Within DFT (PBEsol), Co3Pt2Mn in No. 123 (remark: doubtful) is found to have an average DOS within approximately ±0.2 eV of the Fermi level of 1.149 states/eV per atom.